Relaxed structures from a DFT study of interstitial Cu at the (10-11) twin boundary in WC-type TaN

They can include metastable forms and reference structures, such as a clean host or a free molecule. Learned potentials proposed many of the starting structures, and made any amorphous part.

A periodic cell (CuN128Ta128), relaxed in r2SCAN with the first 32 atoms held:
257
Lattice="5.873 7.6913 0 -5.873 7.6913 0 0 0 31.0727" pbc="T T T"
Ta -2.202 4.762 1.117
Ta 0.734 4.762 1.117
Ta -3.671 8.607 1.117
Ta -0.734 8.608 1.117
Ta 2.202 8.608 1.117
Ta 5.139 8.608 1.117
Ta -2.202 12.453 1.117
Ta 0.734 12.453 1.117
N -0.734 3.055 1.439
N 2.202 3.055 1.439
N -5.139 6.901 1.439
N -2.202 6.9 1.439
N 0.734 6.9 1.439
N 3.671 6.901 1.439
N -0.734 10.746 1.439
N 2.202 10.746 1.439
Ta -0.734 2.701 30.056
Ta -2.202 6.546 30.056
Ta 0.734 6.546 30.056
Ta 3.671 6.547 30.056
Ta -3.671 10.392 30.056
Ta -0.734 10.392 30.056
Ta 2.202 10.392 30.056
Ta 0.734 14.238 30.056
N -2.202 4.237 30.194
N 0.734 4.237 30.194
N -3.671 8.083 30.194
N -0.734 8.083 30.194
N 2.202 8.083 30.194
N 5.139 8.083 30.194
N -2.202 11.928 30.194
N 0.734 11.928 30.194
Ta 0.734 2.593 3.015
Ta -3.671 6.438 3.014
Ta -0.734 6.438 3.014
Ta 2.203 6.438 3.014
Ta -2.203 10.284 3.014
Ta 0.734 10.284 3.015
Ta 3.671 10.284 3.015
Ta -0.734 14.13 3.015
N -2.202 4.796 3.364
N 0.734 4.796 3.364
N -3.671 8.642 3.364
N -0.734 8.642 3.364
N 2.202 8.642 3.364
N 5.139 8.642 3.364
N -2.202 12.487 3.364
N 0.734 12.487 3.364
Ta -0.734 4.28 4.935
Ta 2.203 4.28 4.935
Ta -5.139 8.126 4.936
Ta -2.202 8.126 4.935
Ta 0.734 8.126 4.935
Ta 3.671 8.126 4.935
Ta -0.734 11.972 4.935
Ta 2.203 11.972 4.935
N 0.734 2.64 5.253
N -3.67 6.486 5.252
N -0.734 6.485 5.252
N 2.203 6.485 5.252
N -2.202 10.331 5.252
N 0.734 10.331 5.252
N 3.671 10.331 5.252
N -0.734 14.177 5.252
Ta -0.734 2.12 6.84
Ta -2.202 5.966 6.839
Ta 0.734 5.965 6.839
Ta 3.671 5.966 6.839
Ta -3.67 9.811 6.84
Ta -0.734 9.812 6.838
Ta 2.203 9.812 6.838
Ta 0.734 13.657 6.839
N -0.733 4.323 7.16
N 2.202 4.323 7.16
N -5.139 8.169 7.16
N -2.202 8.169 7.159
N 0.734 8.169 7.159
N 3.671 8.169 7.159
N -0.734 12.015 7.159
N 2.203 12.015 7.159
Ta -2.202 3.803 8.745
Ta 0.735 3.803 8.746
Ta -3.67 7.65 8.746
Ta 5.139 7.65 8.745
Ta -0.733 7.651 8.742
Ta 2.202 7.651 8.742
Ta -2.203 11.495 8.745
Ta 0.734 11.496 8.744
N -0.734 2.162 9.068
N -2.2 6.008 9.064
N 0.735 6.007 9.064
N 3.669 6.008 9.064
N -3.67 9.853 9.068
N -0.734 9.854 9.064
N 2.203 9.854 9.064
N 0.734 13.7 9.064
Ta -3.67 5.484 10.648
Ta -0.731 5.485 10.648
Ta 2.2 5.485 10.648
Ta 0.734 9.338 10.648
Ta -0.734 13.176 10.648
Ta 0.735 1.643 10.657
Ta -2.199 9.332 10.651
Ta 3.668 9.332 10.651
N -2.202 3.845 10.976
N 0.735 3.843 10.982
N -3.671 7.692 10.966
N -0.731 7.696 10.963
N 2.2 7.696 10.963
N 5.14 7.692 10.966
N -2.202 11.537 10.976
N 0.735 11.54 10.973
Ta -2.186 7.166 12.54
Ta 3.655 7.167 12.54
Ta -0.755 3.343 12.564
Ta 2.224 3.343 12.565
Ta -5.139 7.166 12.556
Ta 0.735 7.195 12.552
Ta -0.728 11.027 12.568
Ta 2.197 11.027 12.568
N 0.734 1.661 12.886
N -3.673 5.531 12.886
N -0.732 5.546 12.885
N 2.201 5.546 12.885
N -2.193 9.367 12.899
N 0.734 9.389 12.892
N 3.663 9.367 12.898
N -0.731 13.222 12.886
Ta -2.239 5.029 14.509
Ta 3.708 5.029 14.51
Ta 0.735 5.113 14.506
Ta -3.558 8.713 14.475
Ta 5.027 8.713 14.475
Ta -0.712 8.844 14.511
Ta 2.181 8.844 14.511
Ta 0.734 12.683 14.517
N -5.139 7.265 14.647
N -2.138 7.25 14.647
N 3.607 7.251 14.648
N -0.871 3.558 14.675
N 2.34 3.558 14.675
N 0.735 7.317 14.652
N -0.724 11.16 14.658
N 2.193 11.16 14.658
Cu 0.735 2.693 14.88
Ta -0.815 2.926 16.723
Ta -5.138 6.761 16.662
Ta -2.193 6.763 16.676
Ta 0.735 6.782 16.68
Ta 3.663 6.763 16.676
Ta -3.588 10.617 16.723
Ta -0.71 10.615 16.663
Ta 2.18 10.615 16.663
N -2.217 4.628 17.018
N 0.735 4.646 17.007
N -3.646 8.462 16.995
N -0.727 8.475 17.002
N 2.197 8.475 17.002
N 5.116 8.462 16.995
N -2.186 12.319 17.018
N 0.735 12.324 17
Ta 0.735 1.241 18.563
Ta -3.673 5.094 18.575
Ta -0.733 5.1 18.578
Ta 2.203 5.1 18.578
Ta -2.19 8.932 18.578
Ta 0.735 8.941 18.577
Ta 3.66 8.932 18.578
Ta -0.73 12.785 18.575
N -0.739 2.887 18.915
N -5.138 6.738 18.915
N -2.2 6.733 18.92
N 0.735 6.736 18.922
N 3.67 6.733 18.92
N -3.664 10.579 18.915
N -0.728 10.582 18.922
N 2.198 10.582 18.922
Ta -2.204 3.406 20.496
Ta 0.735 3.405 20.492
Ta -3.67 7.252 20.493
Ta -0.732 7.252 20.498
Ta 2.202 7.252 20.498
Ta 5.14 7.252 20.493
Ta -2.199 11.097 20.496
Ta 0.735 11.097 20.496
N 0.735 1.201 20.804
N -3.671 5.047 20.81
N -0.733 5.045 20.812
N 2.203 5.045 20.812
N -2.201 8.892 20.811
N 0.735 8.892 20.813
N 3.67 8.892 20.811
N -0.733 12.738 20.81
Ta -0.734 1.722 22.397
Ta -2.202 5.568 22.399
Ta 0.735 5.567 22.399
Ta 3.671 5.567 22.399
Ta -3.67 9.413 22.397
Ta -0.733 9.413 22.4
Ta 2.203 9.413 22.4
Ta 0.735 13.259 22.398
N -2.202 3.364 22.717
N 0.735 3.363 22.715
N -3.67 7.21 22.716
N -0.734 7.209 22.718
N 2.203 7.209 22.718
N 5.14 7.21 22.716
N -2.202 11.055 22.717
N 0.735 11.056 22.718
Ta -0.734 3.884 24.304
Ta 2.203 3.884 24.304
Ta -5.139 7.731 24.303
Ta -2.202 7.73 24.304
Ta 0.734 7.73 24.305
Ta 3.671 7.73 24.304
Ta -0.734 11.576 24.304
Ta 2.203 11.576 24.304
N -0.734 1.681 24.621
N -2.202 5.526 24.622
N 0.735 5.526 24.622
N 3.671 5.526 24.622
N -3.67 9.372 24.621
N -0.734 9.372 24.623
N 2.203 9.372 24.623
N 0.735 13.218 24.622
Ta 0.734 2.203 26.209
Ta -3.67 6.049 26.209
Ta -0.734 6.049 26.209
Ta 2.203 6.049 26.209
Ta -2.202 9.895 26.209
Ta 0.734 9.895 26.209
Ta 3.671 9.895 26.209
Ta -0.734 13.741 26.209
N -0.734 3.841 26.528
N 2.203 3.841 26.528
N -5.139 7.687 26.527
N -2.202 7.687 26.528
N 0.734 7.686 26.528
N 3.671 7.687 26.528
N -0.734 11.532 26.528
N 2.203 11.532 26.528
Ta -2.202 4.356 28.117
Ta 0.734 4.356 28.117
Ta -3.671 8.202 28.117
Ta -0.734 8.202 28.117
Ta 2.203 8.202 28.117
Ta 5.139 8.202 28.117
Ta -2.202 12.048 28.117
Ta 0.734 12.048 28.117
N 0.734 2.16 28.451
N -3.671 6.005 28.452
N -0.734 6.005 28.452
N 2.203 6.005 28.452
N -2.202 9.851 28.452
N 0.734 9.851 28.452
N 3.671 9.851 28.452
N -0.734 13.697 28.452

A periodic cell (CuN128Ta128), relaxed in r2SCAN with the first 32 atoms held:
257
Lattice="5.873 7.6913 0 -5.873 7.6913 0 0 0 31.0727" pbc="T T T"
Ta -2.202 4.762 1.117
Ta 0.734 4.762 1.117
Ta -3.671 8.607 1.117
Ta -0.734 8.608 1.117
Ta 2.202 8.608 1.117
Ta 5.139 8.608 1.117
Ta -2.202 12.453 1.117
Ta 0.734 12.453 1.117
N -0.734 3.055 1.439
N 2.202 3.055 1.439
N -5.139 6.901 1.439
N -2.202 6.9 1.439
N 0.734 6.9 1.439
N 3.671 6.901 1.439
N -0.734 10.746 1.439
N 2.202 10.746 1.439
Ta -0.734 2.701 30.056
Ta -2.202 6.546 30.056
Ta 0.734 6.546 30.056
Ta 3.671 6.547 30.056
Ta -3.671 10.392 30.056
Ta -0.734 10.392 30.056
Ta 2.202 10.392 30.056
Ta 0.734 14.238 30.056
N -2.202 4.237 30.194
N 0.734 4.237 30.194
N -3.671 8.083 30.194
N -0.734 8.083 30.194
N 2.202 8.083 30.194
N 5.139 8.083 30.194
N -2.202 11.928 30.194
N 0.734 11.928 30.194
Ta 0.734 2.592 3.012
Ta -3.671 6.438 3.012
Ta -0.734 6.438 3.012
Ta 2.202 6.438 3.012
Ta -2.202 10.283 3.012
Ta 0.734 10.284 3.012
Ta 3.671 10.283 3.012
Ta -0.734 14.129 3.012
N -2.202 4.795 3.361
N 0.734 4.795 3.361
N -3.671 8.641 3.361
N -0.734 8.641 3.361
N 2.202 8.641 3.361
N 5.139 8.641 3.361
N -2.202 12.487 3.361
N 0.734 12.487 3.361
Ta -0.734 4.279 4.931
Ta 2.203 4.279 4.931
Ta -5.139 8.125 4.931
Ta -2.202 8.125 4.931
Ta 0.734 8.125 4.931
Ta 3.671 8.125 4.931
Ta -0.734 11.971 4.931
Ta 2.203 11.971 4.931
N 0.734 2.638 5.248
N -3.67 6.484 5.248
N -0.734 6.484 5.247
N 2.203 6.484 5.247
N -2.202 10.33 5.248
N 0.734 10.33 5.248
N 3.671 10.33 5.248
N -0.734 14.176 5.248
Ta -0.734 2.119 6.833
Ta -2.202 5.964 6.833
Ta 0.734 5.964 6.832
Ta 3.671 5.964 6.833
Ta -3.67 9.81 6.833
Ta -0.734 9.81 6.833
Ta 2.202 9.81 6.833
Ta 0.734 13.655 6.833
N -0.734 4.322 7.153
N 2.203 4.322 7.153
N -5.139 8.167 7.152
N -2.201 8.168 7.152
N 0.734 8.168 7.152
N 3.67 8.168 7.152
N -0.734 12.013 7.153
N 2.203 12.013 7.153
Ta -2.202 3.803 8.737
Ta 0.735 3.802 8.736
Ta -3.67 7.647 8.736
Ta -0.733 7.648 8.736
Ta 2.201 7.648 8.736
Ta 5.139 7.647 8.736
Ta -2.202 11.494 8.737
Ta 0.734 11.493 8.738
N -0.734 2.16 9.056
N -2.2 6.005 9.056
N 0.734 6.006 9.056
N 3.669 6.005 9.056
N -3.67 9.852 9.056
N -0.732 9.852 9.057
N 2.201 9.852 9.057
N 0.735 13.696 9.056
Ta 0.735 1.639 10.637
Ta -3.67 5.482 10.639
Ta -0.732 5.484 10.641
Ta 2.201 5.484 10.641
Ta -2.198 9.331 10.637
Ta 0.734 9.331 10.644
Ta 3.667 9.331 10.637
Ta -0.735 13.173 10.639
N -2.203 3.846 10.963
N 0.735 3.847 10.963
N -3.667 7.69 10.953
N -0.729 7.691 10.959
N 2.198 7.691 10.959
N 5.136 7.69 10.953
N -2.201 11.538 10.963
N 0.735 11.536 10.965
Ta -0.735 3.343 12.55
Ta -5.139 7.167 12.543
Ta -2.188 7.165 12.536
Ta 3.657 7.166 12.536
Ta 2.204 3.343 12.55
Ta 0.735 7.176 12.56
Ta -0.73 11.025 12.555
Ta 2.199 11.024 12.555
N 0.735 1.684 12.854
N -3.668 5.525 12.883
N -0.73 5.529 12.893
N 2.199 5.529 12.893
N -2.18 9.382 12.856
N 0.734 9.378 12.89
N 3.649 9.382 12.856
N -0.736 13.216 12.883
Ta -0.806 1.12 14.38
Ta -3.598 8.811 14.38
Ta -2.216 5.005 14.499
Ta 0.735 4.992 14.513
Ta 3.685 5.005 14.5
Ta -0.718 8.84 14.505
Ta 2.187 8.84 14.505
Ta 0.734 12.68 14.49
N -0.764 3.474 14.641
N 2.233 3.474 14.641
N -5.138 7.276 14.64
N -2.186 7.295 14.636
N 0.735 7.291 14.649
N 3.655 7.295 14.636
N -0.729 11.152 14.645
N 2.198 11.152 14.644
Cu 0.734 1.406 16.161
Ta -0.878 3.023 16.657
Ta -2.196 6.77 16.664
Ta 0.735 6.779 16.657
Ta 3.666 6.77 16.664
Ta -0.7 10.606 16.657
Ta 2.17 10.606 16.657
Ta -3.525 10.714 16.657
Ta 0.735 14.339 16.681
N -2.228 4.662 17.002
N 0.735 4.652 16.981
N -0.728 8.471 17.006
N 2.198 8.471 17.006
N 0.735 12.274 17.031
N -2.175 12.353 17.002
N -3.6 8.412 17.092
N 5.069 8.412 17.093
Ta 0.735 1.226 18.647
Ta -3.668 5.084 18.592
Ta -0.73 5.105 18.581
Ta 2.2 5.104 18.581
Ta -2.188 8.944 18.591
Ta 0.735 8.935 18.581
Ta 3.657 8.944 18.591
Ta -0.735 12.776 18.592
N -0.739 2.898 18.918
N 2.209 2.898 18.918
N -2.197 6.734 18.926
N 0.735 6.737 18.923
N 3.666 6.734 18.926
N -0.729 10.578 18.931
N 2.199 10.578 18.931
N 0.735 14.411 18.933
Ta -2.201 3.407 20.504
Ta 0.735 3.411 20.499
Ta -3.665 7.245 20.51
Ta 5.135 7.245 20.51
Ta -0.732 7.252 20.504
Ta 2.201 7.252 20.504
Ta -2.203 11.099 20.504
Ta 0.735 11.093 20.506
N 0.735 1.198 20.834
N -3.669 5.043 20.821
N -0.733 5.046 20.816
N 2.202 5.046 20.816
N -2.2 8.894 20.819
N 0.735 8.891 20.819
N 3.669 8.894 20.819
N -0.735 12.735 20.821
Ta -0.735 1.723 22.408
Ta -2.2 5.567 22.407
Ta 0.735 5.568 22.406
Ta 3.669 5.567 22.407
Ta -3.669 9.414 22.408
Ta -0.734 9.412 22.407
Ta 2.203 9.412 22.407
Ta 0.735 13.257 22.408
N -2.202 3.364 22.724
N 0.735 3.364 22.723
N -3.669 7.208 22.727
N -0.733 7.209 22.725
N 2.202 7.209 22.725
N 5.138 7.208 22.727
N -2.203 11.055 22.724
N 0.735 11.054 22.725
Ta -0.734 3.885 24.31
Ta 2.202 3.885 24.31
Ta -5.139 7.73 24.31
Ta -2.202 7.73 24.311
Ta 0.734 7.73 24.31
Ta 3.671 7.73 24.311
Ta -0.734 11.575 24.31
Ta 2.203 11.575 24.31
N -0.734 1.68 24.628
N -2.202 5.526 24.628
N 0.735 5.526 24.627
N 3.671 5.526 24.628
N -3.67 9.372 24.628
N -0.734 9.372 24.628
N 2.203 9.372 24.628
N 0.734 13.217 24.628
Ta 0.734 2.204 26.213
Ta -3.67 6.049 26.213
Ta -0.734 6.049 26.213
Ta 2.203 6.049 26.213
Ta -2.202 9.895 26.213
Ta 0.734 9.895 26.213
Ta 3.671 9.895 26.213
Ta -0.734 13.74 26.213
N -0.734 3.841 26.531
N 2.203 3.841 26.531
N -5.139 7.686 26.531
N -2.202 7.686 26.531
N 0.734 7.686 26.531
N 3.671 7.686 26.531
N -0.734 11.532 26.531
N 2.203 11.532 26.531
Ta -2.202 4.356 28.119
Ta 0.734 4.357 28.119
Ta -3.671 8.202 28.119
Ta -0.734 8.202 28.119
Ta 2.203 8.202 28.119
Ta 5.139 8.202 28.119
Ta -2.202 12.048 28.119
Ta 0.734 12.048 28.119
N 0.734 2.16 28.453
N -3.67 6.005 28.453
N -0.734 6.005 28.453
N 2.203 6.005 28.453
N -2.202 9.851 28.453
N 0.734 9.851 28.453
N 3.671 9.851 28.453
N -0.734 13.697 28.453

A periodic cell (CuN128Ta128), relaxed in r2SCAN with the first 32 atoms held:
257
Lattice="5.873 7.6913 0 -5.873 7.6913 0 0 0 31.0727" pbc="T T T"
Ta -2.202 4.762 1.117
Ta 0.734 4.762 1.117
Ta -3.671 8.607 1.117
Ta -0.734 8.608 1.117
Ta 2.202 8.608 1.117
Ta 5.139 8.608 1.117
Ta -2.202 12.453 1.117
Ta 0.734 12.453 1.117
N -0.734 3.055 1.439
N 2.202 3.055 1.439
N -5.139 6.901 1.439
N -2.202 6.9 1.439
N 0.734 6.9 1.439
N 3.671 6.901 1.439
N -0.734 10.746 1.439
N 2.202 10.746 1.439
Ta -0.734 2.701 30.056
Ta -2.202 6.546 30.056
Ta 0.734 6.546 30.056
Ta 3.671 6.547 30.056
Ta -3.671 10.392 30.056
Ta -0.734 10.392 30.056
Ta 2.202 10.392 30.056
Ta 0.734 14.238 30.056
N -2.202 4.237 30.194
N 0.734 4.237 30.194
N -3.671 8.083 30.194
N -0.734 8.083 30.194
N 2.202 8.083 30.194
N 5.139 8.083 30.194
N -2.202 11.928 30.194
N 0.734 11.928 30.194
Ta 0.734 2.592 3.012
Ta -3.671 6.437 3.012
Ta -0.734 6.437 3.012
Ta 2.203 6.437 3.012
Ta -2.203 10.283 3.012
Ta 0.734 10.283 3.013
Ta 3.671 10.283 3.012
Ta -0.734 14.129 3.012
N -2.202 4.795 3.361
N 0.734 4.795 3.361
N -3.671 8.64 3.361
N -0.734 8.64 3.361
N 2.202 8.64 3.361
N 5.139 8.64 3.361
N -2.202 12.486 3.361
N 0.734 12.486 3.361
Ta -0.734 4.278 4.931
Ta 2.203 4.278 4.931
Ta -5.139 8.124 4.931
Ta -2.202 8.124 4.931
Ta 0.734 8.124 4.931
Ta 3.671 8.124 4.931
Ta -0.734 11.97 4.931
Ta 2.202 11.97 4.931
N 0.734 2.638 5.248
N -3.671 6.483 5.248
N -0.734 6.483 5.248
N 2.203 6.483 5.248
N -2.202 10.329 5.248
N 0.734 10.329 5.248
N 3.671 10.329 5.248
N -0.734 14.175 5.248
Ta -0.734 2.117 6.833
Ta -2.203 5.963 6.833
Ta 0.734 5.962 6.833
Ta 3.671 5.963 6.833
Ta -3.671 9.808 6.833
Ta -0.734 9.808 6.833
Ta 2.203 9.808 6.833
Ta 0.734 13.654 6.833
N -0.734 4.32 7.153
N 2.203 4.32 7.153
N -5.139 8.166 7.153
N -2.203 8.166 7.153
N 0.734 8.165 7.152
N 3.671 8.166 7.153
N -0.734 12.011 7.153
N 2.203 12.011 7.153
Ta -2.202 3.8 8.737
Ta 0.734 3.799 8.738
Ta -3.671 7.646 8.737
Ta -0.735 7.645 8.736
Ta 2.203 7.645 8.736
Ta 5.14 7.646 8.737
Ta -2.202 11.491 8.737
Ta 0.734 11.492 8.736
N -0.733 2.158 9.057
N -2.203 6.003 9.057
N 0.734 6.002 9.056
N 3.672 6.003 9.057
N -3.671 9.85 9.057
N -0.735 9.849 9.055
N 2.204 9.849 9.055
N 0.734 13.696 9.057
Ta 0.734 1.637 10.645
Ta -3.671 5.484 10.641
Ta -0.735 5.479 10.64
Ta 2.203 5.479 10.64
Ta -2.205 9.327 10.639
Ta 0.734 9.324 10.634
Ta 3.673 9.327 10.639
Ta -0.733 13.175 10.641
N -2.201 3.843 10.96
N 0.734 3.842 10.964
N -3.673 7.689 10.964
N -0.735 7.686 10.957
N 2.204 7.686 10.957
N 5.141 7.689 10.964
N -2.204 11.535 10.96
N 0.734 11.536 10.956
Ta -2.207 7.172 12.546
Ta 0.734 7.164 12.537
Ta 3.676 7.172 12.546
Ta -0.734 11.02 12.535
Ta 2.203 11.02 12.535
Ta -0.733 3.329 12.553
Ta 2.202 3.329 12.553
Ta -5.139 7.179 12.557
N 0.734 1.683 12.893
N -3.67 5.527 12.886
N -0.734 5.524 12.883
N 2.202 5.524 12.883
N -2.204 9.371 12.877
N 0.734 9.368 12.863
N 3.672 9.371 12.877
N -0.735 13.218 12.886
Ta -0.74 1.155 14.503
Ta -2.193 4.993 14.487
Ta 0.734 4.988 14.496
Ta 3.661 4.993 14.486
Ta -3.664 8.847 14.503
Ta -0.726 8.808 14.451
Ta 2.194 8.808 14.451
Ta 0.734 12.69 14.5
N -0.725 3.452 14.638
N 2.193 3.452 14.638
N -5.139 7.306 14.636
N -2.206 7.29 14.628
N 0.734 7.279 14.624
N 3.675 7.29 14.628
N -0.743 11.134 14.6
N 2.211 11.134 14.6
Ta -0.948 10.572 16.503
Ta 2.418 10.572 16.503
Ta -0.686 2.929 16.646
Ta 2.156 2.929 16.646
Ta -2.178 6.789 16.629
Ta 0.735 6.765 16.627
Ta 3.647 6.789 16.629
Ta -5.138 6.855 16.639
N 0.734 12.537 16.827
N -2.186 4.649 16.965
N 0.735 4.64 16.981
N -3.678 8.487 16.996
N -0.755 8.472 16.984
N 2.224 8.471 16.983
N 5.147 8.487 16.996
N -2.218 12.34 16.965
Cu 0.735 11.095 18.022
Ta -3.601 5.178 18.549
Ta -0.802 12.87 18.549
Ta 0.735 1.26 18.583
Ta -0.725 5.097 18.559
Ta 2.194 5.097 18.559
Ta 0.735 8.823 18.609
Ta -2.216 8.933 18.57
Ta 3.685 8.933 18.57
N -0.727 2.897 18.92
N 2.197 2.897 18.92
N 0.735 6.7 18.927
N -5.138 6.763 18.913
N -2.181 6.761 18.916
N 3.651 6.761 18.916
N -0.827 10.532 18.987
N 2.297 10.532 18.987
Ta -2.192 3.413 20.504
Ta 0.735 3.412 20.497
Ta -0.738 7.241 20.508
Ta 2.207 7.241 20.508
Ta -3.672 7.26 20.501
Ta 5.141 7.26 20.501
Ta -2.212 11.105 20.504
Ta 0.735 11.087 20.548
N 0.735 1.207 20.817
N -0.733 5.048 20.815
N 2.202 5.048 20.815
N -3.665 5.05 20.807
N -2.208 8.894 20.818
N 0.735 8.878 20.819
N 3.678 8.894 20.818
N -0.739 12.742 20.807
Ta -0.732 1.725 22.405
Ta -2.204 5.569 22.406
Ta 0.735 5.566 22.407
Ta 3.673 5.569 22.406
Ta -3.672 9.416 22.405
Ta -0.737 9.408 22.41
Ta 2.207 9.408 22.41
Ta 0.735 13.264 22.403
N -2.201 3.366 22.724
N 0.735 3.366 22.723
N -3.671 7.211 22.722
N -0.735 7.208 22.725
N 2.204 7.208 22.725
N 5.14 7.211 22.722
N -2.203 11.057 22.724
N 0.735 11.054 22.734
Ta -0.734 3.885 24.31
Ta 2.203 3.885 24.31
Ta -5.139 7.732 24.31
Ta -2.204 7.731 24.311
Ta 0.734 7.729 24.311
Ta 3.672 7.731 24.311
Ta -0.735 11.577 24.311
Ta 2.203 11.577 24.311
N -0.733 1.681 24.627
N -2.203 5.527 24.627
N 0.734 5.526 24.627
N 3.672 5.527 24.627
N -3.671 9.373 24.627
N -0.735 9.371 24.628
N 2.204 9.371 24.628
N 0.734 13.219 24.626
Ta 0.734 2.204 26.213
Ta -3.671 6.05 26.213
Ta -0.734 6.049 26.213
Ta 2.203 6.049 26.213
Ta -2.203 9.895 26.213
Ta 0.734 9.895 26.213
Ta 3.671 9.895 26.213
Ta -0.734 13.741 26.213
N -0.734 3.841 26.531
N 2.203 3.841 26.531
N -5.139 7.687 26.531
N -2.203 7.687 26.531
N 0.734 7.687 26.531
N 3.671 7.687 26.531
N -0.734 11.533 26.53
N 2.202 11.533 26.53
Ta -2.202 4.357 28.119
Ta 0.734 4.357 28.119
Ta -3.671 8.203 28.12
Ta -0.734 8.203 28.119
Ta 2.203 8.203 28.119
Ta 5.139 8.203 28.119
Ta -2.202 12.048 28.119
Ta 0.734 12.048 28.119
N 0.734 2.16 28.453
N -3.671 6.006 28.453
N -0.734 6.005 28.453
N 2.203 6.006 28.453
N -2.202 9.851 28.453
N 0.734 9.851 28.453
N 3.671 9.851 28.453
N -0.734 13.697 28.453
